Computed values

r²SCAN predicts that BaLaGe (space group Cmcm) has a ηQ(Ge) of 0.54.